Formula	Symmetry	System	Theory	Remark	Result
wurtzite AlN with In on 25% of the cation sites, with the dopants filling whole columns along c	-	stress-free, Al36In12N48 cell, lowest unconstrained path found for polarization reversal in 48 formula units	r²SCAN+rVV10	not checked against measurements	switching barrier 96.9 meV per formula unit
borosilicate glass with a 4:15 molar ratio of boron to silicon (model composition Si30B8O72)	-	reaction B-O + H2O → B-OH + H-O of one molecule with one B-O bond, at one 1.37 Å bond picked for a low transition state, with the attacked B bonded to 3 O, and the leaving O to 1 B and 1 Si at an angle of 124° to the bond, at the transition state	r²SCAN+rVV10	the glass is a bond-switching model	imaginary wavenumber with the rest of the glass held still 1061 cm-1; distance from the attacked B to the leaving O 1.66 Å; distance from the attacked B to the molecule's O 1.55 Å; distance from the molecule's O to the transferred H 1.24 Å; distance from the leaving O to the transferred H 1.20 Å
Si(100)-(2×1) with the dangling bond of each dimer atom saturated by H	-	band of the symmetric C-H stretch of CH3 bonded to C (one mode per cell) at the reacting site after the step Si-H* + Hf(NEtMe)4 → Si-NEtMe* + HfH(NEtMe)3, 1.2 nm² per periodic cell	rev-vdW-DF2	the product may have lower forms	harmonic wavenumber 2940 cm-1
monoclinic hafnia	P21/c, No. 14	complex of fluorine in an interstitial position and sulfur incorporated on the oxygen sublattice, +1 charge state, on the oxygen site with 3 hafnium neighbors between 2.04 and 2.14 Å	r²SCAN	-	Bader charge of Hf (one atom 2.0 Å from the defect's centre) 2.55 e; Bader charge of Hf (one atom 2.2 Å from the defect's centre) 2.66 e; Bader charge of O (one atom 2.4 Å from the defect's centre) -1.26 e; Bader charge of O (one atom 2.6 Å from the defect's centre, the lower in value of 2 sorts there) -1.30 e; Bader charge of O (one atom 2.6 Å from the defect's centre, the higher in value of 2 sorts there) -1.21 e; Bader charge of Hf (one atom 2.6 Å from the defect's centre) 2.65 e
Ge at the Σ5 (001) twist boundary in body-centred cubic Mo	-	one segregated atom for every 0.99 nm² of boundary	RPBE	only its sign in r2SCAN was checked against measurements	Rice-Wang change in the work of separation per solute atom (negative if embrittling) (solute left where the cleavage finds it) -0.95 eV
pristine TiN(100)	-	ordered monolayer of the phosphonic acid C10H6F17O3P (R-PO(OH)2 → RPO3H* + ½ H2, R = 1H,1H,2H,2H-perfluorodecyl), packing density 2.8 molecules/nm², 1 per supercell	optB88-vdW on rev-vdW-DF2 geometries	this kind of calculation missed its lab check; such changes were mostly too negative; noisy by about 0.05 eV	change in work function on coating 1.02 eV
clean Pt(111)	-	reaction Mo(PhEt)2 → C16H19Mo* + H* (by C-H scission; Mo(PhEt)2 = bis(ethylbenzene)molybdenum), in-plane cell area 1.07 nm², pressure of the gas 10 Pa	transition-state theory on optB88-vdW//r²SCAN+rVV10	r2SCAN+rVV10 missed its lab check on sticking probabilities; a structure isn't fully relaxed; crowded by its periodic images; its electronic state is in doubt; with estimated vibrations	log10 of the reaction probability per collision (250 °C) 0.0
SiH2Cl2 adsorbed on germanium (100)-(2×1) terminated with one Cl per dimer atom	-	non-dissociative adsorption, θ = 0.78 nm⁻²	HSE06-D3//r²SCAN+rVV10	not checked against measurements	adsorption energy (negative if bound) -0.32 eV
LuCd2	P6/mmm	(10-10) top surface, current along [0001], single crystal with fully diffuse surfaces	PBEsol + a Boltzmann size-effect model	not checked against measurements; its bulk resistivity comes from a calculation that missed its lab check; the phonons aren't converged; the lattice has imaginary phonons at 295 K in one or more functionals	thin-film resistivity at 295 K (5 nm thick) 17.3 μΩ cm; thin-film resistivity at 295 K (10 nm thick) 15.1 μΩ cm; thin-film resistivity at 295 K (20 nm thick) 14.0 μΩ cm
amorphous InGaZnO4 with one O atom replaced by N	-	oxygen position formerly bound to gallium (1.83 Å) and indium (2.11, 2.18, 2.27 Å), electron chemical potential at the CBM, atomic references ½N2 and ½O2	HISS	a learned potential made the glass; not checked against measurements, and a related check on crystals missed; a single hole may be bound too weakly; one site in one model	formation energy (charge 0) 5.23 eV
gas-phase reaction SiH2(NHtBu)2 → SiH2(NH2)(NHtBu) + Me2C=CH2	-	-	ωB97M(2)//PBE0-D3(BJ)	not checked against measurements	activation enthalpy at 298 K (one step) 303.5 kJ/mol
the reaction AlH(CH3)2I* → AlH(CH3)2* + I* on Al-terminated γ-TiAl(110)	-	-	optB88-vdW//rev-vdW-DF2	the same calculation in rev-vdW-DF2 missed its lab check; an adsorbate has partly split; only an estimate, as no saddle converged	activation barrier from the adsorbed reactant 0.21 eV
the gas-phase dissociative ionization e⁻ + Si(iPr)F2 → Si(iPr)F + F⁺ + 2 e⁻	-	-	CCSD(T)//ωB97X-D3(BJ)	not checked against measurements	thermochemical threshold energy at 0 K 22.54 eV
zinc-blende SiC (3C, F-43m) with 3.7% B substitution on the Si sublattice (1.8×10²¹ dopants/cm³)	-	periodic dopants in the neutral charge state, lattice vectors of the r2SCAN-relaxed undoped host, spin-orbit effects omitted	LAK on r²SCAN geometries	the same calculation in HSE06 missed its lab check	optical effective mass of the holes 0.718 m_e; unscreened plasma energy 1.86 eV
wurtzite GaN	P63mc	Na on Ga's site, charge +1, spin 3/2, about C3v symmetry, nucleus: Na with 4 N at 2.22 to 2.23 Å, part of the defect, 2.23 Å from the atom with the most spin	DD-PBE0 on HSE06 geometries	-	quadrupole coupling eQVzz/h of ²³Na -1.73 MHz; net spin on the atom (in its Voronoi cell) 0.067 electrons
brookite TiO2(100) (Pbca, free-standing slab, 6 cation layers)	-	indexed in a 9.2 × 5.4 × 5.1 Å basis, double-sided H2O adsorption, 3 per side per 28 Å² cell	r²SCAN+rVV10	not checked against measurements	change from the bulk in the spacing between cation layers 1 and 2 (counted from the surface, mean of both faces) -1.6 %; change from the bulk in the spacing between cation layers 2 and 3 (counted from the surface, mean of both faces) -0.2 %; change from the bulk in the spacing between cation layers 3 and 4 (counted from the surface, mean of both faces) -0.5 %
InMe3 adsorbed on a free monolayer of MoS2	-	non-dissociative adsorption, θ = 0.72 nm⁻²	HSE06-D3//r²SCAN+rVV10	not checked against measurements	adsorption energy (negative if bound) -0.82 eV
Σ51 (551)[1-10] symmetric tilt grain boundary in CsCl-type NiAl	-	-	r²SCAN	not checked against measurements; may depend on the cell's size	grain boundary energy 1.302 J/m²; excess volume per area 0.30 Å
a-Ta2O5 (4.7 OH/nm²)	-	MoCl5 adsorbed on a full inhibitor layer of bis(dimethylamino)dimethylsilane (bound by SiMe2(NMe2)2 + H* → SiC4H12N* + C2H7N; 3.1 per nm²), less one molecule per cell,, in-plane cell area 1.27 nm²	transition-state theory on optB88-vdW//r²SCAN+rVV10	not checked against measurements; one patch of a glass that a learned potential made; the adsorbed precursor is ionized, so this holds only at about one per cell; the slab has a lower form; with estimated vibrations	Arrhenius activation energy of molecular desorption (400 °C) 0.94 eV; log10 of the rate constant of molecular desorption in s⁻¹ (250 °C) 7.5; log10 of the rate constant of molecular desorption in s⁻¹ (400 °C) 9.5; log10 of the rate constant of molecular desorption in s⁻¹ (550 °C) 10.8
aqueous-phase Si–N bond breaking by HF in silicon nitride modeled by the Si(NHSiH3)3-NH2 cluster	-	extra explicit waters: 3, etchant: 1 M, mechanism: associative	LC-ωPBE-D3(BJ)/SMD//B3LYP-D4	this method missed its lab check; the change with temperature is unreliable; ωB97M-V's Si-N barriers are far below those from measured etch rates	log10 of the Eyring rate per bond in s⁻¹ (80 °C, 1 mol/L of etchant) 8.4
MoPt2	Immm, No. 71	monocrystalline with (010) top facet, current flow along [100], zero surface specularity	PBEsol + a Boltzmann size-effect model	not checked against measurements; its bulk resistivity comes from a calculation that missed its lab check; the lattice has imaginary phonons at 295 K in one or more functionals	square-wire resistivity at 295 K (5 nm wide) 15.5 μΩ cm; square-wire resistivity at 295 K (10 nm wide) 11.9 μΩ cm; square-wire resistivity at 295 K (20 nm wide) 10.1 μΩ cm
hydrogenated amorphous SiC with 42 atomic percent hydrogen (simulated as Si40C44H60)	-	reaction Si-Si + H2O → Si-OH + H-Si of one molecule with one Si-Si bond, one typical site, d(Si–Si) = 2.4 Å, attacked Si coordination 1 H + 1 C + 2 Si, leaving Si coordination 3 C + 1 Si, angles to the bond at the leaving atom 89°, 111°, 119°	rev-vdW-DF2 on r²SCAN+rVV10 geometries	the same calculation in r2SCAN+rVV10 missed its lab check on reaction energies; the glass is a bond-switching model	reaction energy (from the free gas and the empty glass, negative if favourable) 0.37 eV
gas-phase reaction Ru(tmm)(CO)2 + SiH(OSiH3)3 → RuH(Si(OSiH3)3)(tmm)(CO)2	-	second reactant: a molecular model of a hydride; surface modeled: silica; tmm: trimethylenemethane	ωB97M-V//ωB97X-D3(BJ)	not checked against measurements; a species has a lower, rearranged form; the bond is only partly broken in the product	reaction enthalpy at 298 K -129.3 kJ/mol; Gibbs energy of reaction at 100 °C and 1 bar -53.7 kJ/mol; Gibbs energy of reaction at 200 °C and 1 bar -33.2 kJ/mol; Gibbs energy of reaction at 300 °C and 1 bar -12.8 kJ/mol; Gibbs energy of reaction at 400 °C and 1 bar 7.5 kJ/mol
the gas-phase reaction Hf(CH3)2Cp2 + cyclo[NHSiH2NHSiH2] → Hf(cyclo[NSiH2NHSiH2])(CH3)2Cp + CpH	-	second reactant: a molecular model of a silazane ring of two Si; surface modeled: silicon nitride	ωB97X-D3(BJ)	a structure keeps a stray imaginary mode	reaction entropy at 298 K and 1 bar 43.2 J/(mol K); zero-point contribution to the reaction enthalpy -9.6 kJ/mol
reaction NbH3(Cp)* → NbH3* + (Cp)* on Si-terminated NbSi2(10-12)	-	-	harmonic transition-state theory on RPBE//rev-vdW-DF2	the surface itself rearranges; only an estimate, as no saddle converged	log10 of the forward rate constant in s⁻¹ (200 °C) -15.2; log10 of the forward rate constant in s⁻¹ (300 °C) -10.2; log10 of the forward rate constant in s⁻¹ (400 °C) -6.7; log10 of the backward rate constant in s⁻¹ (300 °C, per site at unit coverages) 4.3
bare Cu(111)	-	Cl atom (bonded to 3 Cu of the surface) of adsorbed atomic Cl, coverage 1.14 per nm²	RPBE ΔSCF on r²SCAN+rVV10 geometries	-	core-level Cl 2p3/2 binding energy (from the Fermi level, calibrated to one measured line) 198.41 eV
the gas-phase reaction BiH2Me → BiH + CH4	-	-	CCSD(T)//PBE0-D3(BJ)	not checked against measurements; the products need a change of spin	activation enthalpy at 298 K (one step) 149.7 kJ/mol
(100) boundary between ferroelectric domains with polarizations 180° apart in tetragonal Pb0.833Ca0.167TiO3	-	180-site random alloy, single realization	r²SCAN+rVV10	-	mean bond length of Pb (inside a domain) 2.653 Å; mean bond length of Ca (inside a domain) 2.531 Å; mean bond length of Ti (inside a domain) 1.923 Å; mean bond length of Pb (at the wall) 2.825 Å; mean bond length of Ca (at the wall) 2.590 Å; mean bond length of Ti (at the wall) 1.923 Å
4H-silicon carbide	P63mc, No. 186	magnesium incorporated on the silicon sublattice, Si_k site, net magnetic moment 2 μB when the charge is 0 and 1 μB when it is -1	HISS	such values missed their lab check	emission width at 0 K (electron capture at charge 0) 0.43 eV; emission width at 0 K (hole capture at charge -1) 0.39 eV
aqueous-phase deprotonation reaction C3H8NO3⁺ → C3H7NO3 + H⁺	-	ligand, in any protonation state: L-serinate	LC-ωPBE-D3(BJ)/SMD//B3LYP-D4 with no outer waters and a literature proton hydration energy	the same calculation in ωB97M-V/SMD missed its lab check; the method's mean absolute error on like measurements is 3.8 log units	pKa at 25 °C 2.4
hydrogenated amorphous silicon carbonitride (SiCN:H) with 21% H (modelled as Si46N32C26H28)	-	reaction Si-H + H2O → Si-OH + H2 of one molecule with one Si-H bond, at one 1.49 Å bond picked for a low transition state, with the attacked Si bonded to 1 H, 1 N and 2 C, and the leaving H to 1 Si	r²SCAN+rVV10	barely checked against measurements; the glass is a bond-switching model; other bonds change too; this glass's gap and easiest reactions may be those of defects; probably about 0.2 eV too low, to judge by coupled cluster on molecules	transition-state energy (relative to the free gas and the empty glass) 0.89 eV; activation barrier (from the molecule's lowest state beside the bond) 1.75 eV
tantalum trialuminide (Al3Ta)	I4/mmm, No. 139	tantalum-on-aluminum antisite, site with mult. 2, site symm. 4/mmm, Al3Ti-type (D0_22) structure	PBEsol + dilute-defect thermodynamics with r²SCAN vibrations	not checked against measurements	log10 of the equilibrium concentration per lattice site at 400 °C (stoichiometric crystal) -9.3; log10 of the equilibrium concentration per lattice site at 400 °C (0.2 at.% excess Al) -18.0; log10 of the equilibrium concentration per lattice site at 400 °C (0.2 at.% excess Ta) -2.7